First-principles data

r²SCAN+rVV10 gives the (010) surface of C4H14MnN8O6 [P-1] (outermost layer O (out of HO), subsurface H (out of HO) and H) an isotropic surface stress f (tensile positive) of 0.4 N/m.
HSE06 gives a substitutional N impurity at the O site (N_O) in palmierite (lead potassium sulfate) (6c site (0, 0, 0.33)) a (1+/2+) defect level above the top of the valence band of 1.53 eV, a (1+/2+) defect level below the bottom of the conduction band of 4.54 eV, a (0/1+) defect level above the top of the valence band of 1.84 eV, a (0/1+) defect level below the bottom of the conduction band of 4.22 eV, a (1−/0) defect level above the top of the valence band of 2.04 eV and a (1−/0) defect level below the bottom of the conduction band of 4.02 eV.
HSE06 gives the P-Nb pair (P_S–Nb_Mo) in 2H-moly disulfide (remark: shallow levels aren't counted) a max. stable charge state of 0 e and a minimum stable charge of -2 e.
r²SCAN with HSE06 band edges gives H at an interstitial site (H_i) in lithium holmium antimonide (Li3HoSb2) [P-3m1] (remark: 4f levels left out) a (1−/0) defect level above the top of the valence band of 0.01 eV and a (1−/0) defect level below the bottom of the conduction band of 0.13 eV.
HSE06 gives the (10-10) surface of CsNO3 (caesium nitrate) [P31] (outermost layer O, subsurface O, O and 2 N, from the bulk band edges) an electron affinity of 1.9 eV.
r²SCAN with HSE06 band edges predicts that a substitutional Al impurity at the Zr site (Al_Zr) in ordered PbZr0.2Ti0.8O3 [Cmm2] (remark: further charges may be stable) has a 0–0 transition energy for electron capture starting from charge state 0 of 3.05 eV, a structural relaxation energy after a defect of charge 0 captures an electron of 0.93 eV, a mean phonon energy of the q → q − 1 electron-capture transition with q = 0 of 41 meV, a Huang–Rhys factor S (lower bound, electron capture, q = 0) of 22.6, a classical NMP barrier (e⁻ capture, initial charge state 0) of 1.22 eV and an emission peak energy for radiative electron capture in charge state 0 of 2.13 eV.
HSE06 predicts that the (102) surface of C6H6CdN10O2S [P-1] (outermost layer N, subsurface C2H2N, from the bulk band edges) has an E_vac − E_VBM of 6.9 eV.
r2SCAN gives an isolated Mn solute atom in fluorite-type cobalt disilicide (remark: it replaces Co) an enthalpy of solution at saturation of 0.88 eV, a ΔV of 4.5 Å³ per solute atom and an impurity moment μ_imp of 1.8 μ_B.
r²SCAN with HSE06 band edges gives Li on Zn's site in CdZnO2 [Pna21] (in the growth that favours it most) (remark: further charges may be stable) a formation energy (EF = Eg/2) of 1.33 eV.
r²SCAN with HSE06 band edges predicts that a substitutional K impurity at the Ba site (K_Ba) in barium strontium oxide (Ba5SrO6) [C2/m] (Wyckoff site 4g, x = 0, y = 0.34, z = 0) (remark: further charges may be stable) has a number of singly occupied orbitals in the 0 charge state of 1 and a number of singly occupied orbitals in the -1 charge state of 0.00.
r²SCAN with HSE06 band edges gives the Ga vacancy (V_Ga) in delafossite copper(I) gallium oxide [R-3m] (growth conditions most conducive to defect formation) (remark: further charges may be stable) a formation energy (EF = Eg/2) of 2.78 eV.
r²SCAN+rVV10 predicts that the (10-10) surface of CdS (cadmium monosulfide) [P63mc] (outermost layer CdS, subsurface Cd2S2) has an occupied surface-state level above the bulk VBM of 0.47 eV and an isotropic surface stress f (tensile positive) of -0.1 N/m.
r2SCAN predicts that the Mg-C pair (Mg_B–C_B) in hexagonal boron nitride (remark: C_B–Mg_B(-2) has rearranged away from the named sites) has a (2−/0) defect level above the top of the valence band of 4.33 eV.
r²SCAN+U on a learned potential's paths gives vacancy-mediated Y self-diffusion in yttrium molybdenum oxide (Y5Mo2O12) [C2] (ion charge: 3, path: the easiest that leads in all three directions) a migration energy for three-dimensional diffusion of 3.42 eV.
r²SCAN+rVV10 with HSE06 band edges predicts that antisite Na on the K sublattice (Na_K) in potassium sodium telluride (KNaTe) [Pnma] has a number of singly occupied orbitals in the +1 charge state of 1 and a number of singly occupied orbitals in the 0 charge state of 0.00.
r²SCAN+rVV10 gives the (110) surface of cadmium beryllium telluride (CdBeTe2) [I-42d] (outermost layer Te, subsurface CdBe) an isotropic surface stress f (tensile positive) of 0.4 N/m.